First-principles data

* interstitial C close to the interfaces between SiO2 and both polar basal faces of 4H-SiC (model 3), SiO2/4H-SiC(0001) Si-face interface 1, 4.9 Å into the amorphous SiO2, neighbours 1 O, 1 Si at q = +2 and 1 O, 2 Si at q = -1: TASK (remark: one site in one model; includes a wider rearrangement of the stack; the same calculation in HSE06 missed its lab check) defect level (0/-1) above E_V of 4H-SiC 2.71 eV